First-principles data

Calculations on Al(CH3)2/θ-CuAl2(001) (Al termination, N precoverage 10.9 nm⁻²) (1.46 nm² cell) with RPBE//rev-vdW-DF2 (remark: the same calculation in rev-vdW-DF2 missed its lab check on clean surfaces; the surface itself rearranges; may include a further rebuilding of the surface) yield an E_form (ref. Al(s), CH4(g), H2(g)) of 1.01 eV and an adsorption energy relative to that on the clean surface (positive = destabilized) of -0.38 eV. With DD-PBE0, we obtain for Cl_O in amorphous In-Ga-Zn-O (In:Ga:Zn = 3:2:1) (at an O site originally bonded to Ga at 1.97 Å, In at 2.12 Å, In at 2.19 Å, In at 2.22 Å, Fermi level at the conduction band minimum, against ½Cl2 and ½O2) (remark: a learned potential made the glass; not checked against measurements; one site in one model) an E_form, charge state +1 of 2.43 eV and an E_form, charge state -1 of 4.01 eV. Calculations on a single F-for-O substitution in amorphous-phase In2O3 (at an O site originally bonded to In at 2.12 Å, In at 2.15 Å, In at 2.17 Å, In at 2.47 Å, Fermi level at the conduction band minimum, against ½F2 and ½O2) with HSE06 (relaxed in HSE06) (remark: a learned potential made the glass; not checked against measurements; one site in one model) yield an E_form, charge state +1 of -1.59 eV. With HISS, we obtain for the F_O defect in amorphous InGaZnO4 with a low mass density of 5.53 g cm⁻³ (at an O site originally bonded to Ga at 1.90 Å, Zn at 2.02 Å, In at 2.11 Å, Zn at 2.12 Å, Fermi level at the conduction band minimum, against ½F2 and ½O2) (remark: a learned potential made the glass; not checked against measurements; one site in one model; the ion has left its site, so it's more like an interstitial near a neutral vacancy; includes a lasting rearrangement of the glass) an E_form, charge state -1 of -0.26 eV. Calculations on (O2)_i in amorphous In–Ga–Zn–O (In:Ga:Zn = 1:1:4) (mean over sites beside voids, Fermi level at the conduction band minimum, against O2 gas) with HSE06 (relaxed in HSE06) (remark: a learned potential made the glass; not checked against measurements, and a related check on crystals missed; without dispersion) yield an E_form, charge state 0 of 0.97 eV, an E_form, charge state -1 of 0.12 eV and an E_form, charge state -2 of -0.25 eV. With r²SCAN+rVV10//rev-vdW-DF2, we obtain for Ir(cod) adsorbed on Al/Ir-terminated IrAl(110) (cod: 1,5-cyclooctadiene) (remark: the same calculation in rev-vdW-DF2 missed its lab check) an E_form (ref. Ir(s), CH4(g), H2(g)) of 7.53 eV. Calculations on CCHC(CC)CHCHCC on Ru(0001) with r²SCAN+rVV10//rev-vdW-DF2 (remark: the same calculation in rev-vdW-DF2 missed its lab check) yield a ΔE_form (ref. CH4(g) and H2(g)) of 10.95 eV. Calculations on V_O near the a-Al2O3/a-In3GaZn2O8 interface (0.4 Å into the amorphous Al2O3 from interface 1, at a site bonded to 3 Al, Fermi level at the VBM of amorphous In3GaZn2O8, against O2 molecules) with r2SCAN (remark: one site in one model; not converged with the cell's size; a lower structure may be missing; not checked against measurements) yield an E_form(q = +2) of 0.19 eV. Calculations on CH3CH(CH2)NC(CH3)NC(CH2)CH2 on Cu(111) with rev-vdW-DF2 (remark: this method missed its lab check) yield an energy of formation from CH4(g), NH3(g) and H2(g) of 8.39 eV. Calculations on CH2CC adsorbed on Si-terminated PtSi(011) (axes b < a < c) with optB88-vdW//rev-vdW-DF2 (remark: the same calculation in rev-vdW-DF2 missed its lab check) yield a ΔE_form (ref. CH4(g) and H2(g)) of 4.04 eV. Calculations on adsorbed cyclo-CH2CH2CHCHCH on the (211) surface of rhodium with RPBE//rev-vdW-DF2 (remark: the same calculation in rev-vdW-DF2 missed its lab check) yield a ΔE_form (ref. CH4(g) and H2(g)) of 4.86 eV. Calculations on substitutional F on the O site in amorphous In-Zn-O (In:Zn = 2:1) (at an O site originally bonded to In at 2.04 Å, In at 2.05 Å, In at 2.11 Å, Fermi level at the conduction band minimum, against ½F2 and ½O2) with r2SCAN (remark: a learned potential made the glass; not checked against measurements; one site in one model; the ion has left its site, so it's more like an interstitial near a neutral vacancy; in a larger cell the conduction band may take its electrons) yield an E_form, charge state -1 of 0.61 eV. With rev-vdW-DF2, we obtain for AlH2(N(CH3)3) on RhAl(110), mixed Al/Rh termination (remark: this method missed its lab check) an energy of formation from Al(s), CH4(g), NH3(g) and H2(g) of -0.10 eV. Calculations on SiCl on Co/Si-terminated CoSi(100) with 10.2 preadsorbed O atoms/nm² (1.17 nm² cell) with RPBE//rev-vdW-DF2 (remark: the same calculation in rev-vdW-DF2 missed its lab check on clean surfaces; the surface itself rearranges; the layer rearranges into a lower form than its reference; an adsorbed state may be short-lived; the layer has a lower arrangement that the search missed; may include a further rebuilding of the surface) yield an energy of formation from SiH4(g), HCl(g) and H2(g) of -1.08 eV and an adsorption energy relative to that on the clean surface (positive = destabilized) of -0.25 eV. Calculations on surface-bound SiN on silicon-terminated tetragonal MoSi2(112) with r²SCAN+rVV10//rev-vdW-DF2 (remark: the same calculation in rev-vdW-DF2 missed its lab check; the surface itself rearranges) yield an energy of formation from NH3(g), SiH4(g) and H2(g) of -0.09 eV. Calculations on F_O in amorphous In-Ga-Zn-O (In:Ga:Zn = 2:1:2) (at an O site originally bonded to Zn at 1.93 Å, Zn at 1.93 Å, In at 2.16 Å, In at 2.22 Å, Fermi level at the conduction band minimum, against ½F2 and ½O2) with HSE06 (remark: a learned potential made the glass; not checked against measurements; one site in one model; includes a lasting rearrangement of the glass) yield an E_form, charge state -1 of 1.11 eV. With HSE06 (relaxed in HSE06), we obtain for an interstitial H2O (molecular or as 2 OH) in a-In-Ga-Zn-O with In:Ga:Zn = 5:1:3 (at a site beside a void where it rests at charge 0 as two hydroxyls, with O bonded to In at 2.11 Å, Zn at 2.12 Å, In at 2.28 Å, and O bonded to Zn at 2.13 Å, In at 2.28 Å, Zn at 2.37 Å, Zn at 2.50 Å, Fermi level at the conduction band minimum, against water vapour) (remark: a learned potential made the glass; not checked against measurements, and a related check on crystals missed; without dispersion; one site in one model) an E_form, charge state 0 of -1.36 eV. With RPBE//rev-vdW-DF2, we obtain for Ni(cyclo[C(CHCH3)CHCHCHCH]) adsorbed on Si-terminated NiSi2(111) (remark: the same calculation in rev-vdW-DF2 missed its lab check; a bond is so stretched that an adsorbate may be little more than its pieces) an E_form (ref. Ni(s), CH4(g), H2(g)) of 7.73 eV. Calculations on CH2CN adsorbed on Al/Co-terminated CoAl(110) with rev-vdW-DF2 (remark: this method missed its lab check) yield an energy of formation from CH4(g), NH3(g) and H2(g) of 2.37 eV. Calculations on AlCp adsorbed on Al-terminated Al3Ta(110) with optB88-vdW//rev-vdW-DF2 (remark: the same calculation in rev-vdW-DF2 missed its lab check) yield a formation energy (against AlCp(g)) of -1.37 eV and an E_form (ref. Al(s), CH4(g), H2(g)) of 5.22 eV. Calculations on a single N-for-O substitution in amorphous-phase Ga2O3 (at an O site originally bonded to Ga at 1.81 Å, Ga at 1.89 Å, Ga at 1.90 Å, Fermi level at the conduction band minimum, against ½N2 and ½O2) with HISS (remark: a learned potential made the glass; not checked against measurements, and a related check on crystals missed; one site in one model) yield an E_form, charge state +1 of 6.75 eV and an E_form, charge state -1 of 3.05 eV. Calculations on F interstitial in amorphous In-Zn-O (In:Zn = 1:1) (at a site where it rests at charge -1 as a fluoride ion, with F bonded to In at 2.12 Å, Zn at 2.27 Å, Zn at 2.38 Å, Fermi level at the conduction band minimum, against ½F2) with HISS (remark: a learned potential made the glass; not checked against measurements; one site in one model) yield an E_form, charge state -1 of -3.51 eV. Calculations on (N2)_i in amorphous In–Ga–Zn–O (In:Ga:Zn = 1:2:1) (at a site beside a void where it rests at charge 0 as an N2 molecule, with N bonded to no metal, and N bonded to no metal, Fermi level at the conduction band minimum, against N2 gas) with HSE06 (relaxed in HSE06) (remark: a learned potential made the glass; not checked against measurements; without dispersion; one site in one model) yield an E_form, charge state 0 of 1.32 eV. Calculations on F_O in amorphous In-Ga-Zn-O (In:Ga:Zn = 1:3:2) (at an O site originally bonded to Ga at 1.82 Å, Ga at 1.83 Å, Zn at 1.99 Å, Fermi level at the conduction band minimum, against ½F2 and ½O2) with r2SCAN (remark: a learned potential made the glass; not checked against measurements; one site in one model) yield an E_form, charge state +1 of -0.20 eV.